First-principles data

compound  space group  case  method  remark  surface energy σ [J/m2]
CoTiSi₄(010)  Amm2, No. 38  6.9 Å thick layer  LDA  doubtful: it includes the strain energy of another functional's geometry  1.52
TiZrS₂(110)  P4mm, No. 99  9.8 Å thick layer  LDA  doubtful: it includes the strain energy of another functional's geometry  0.84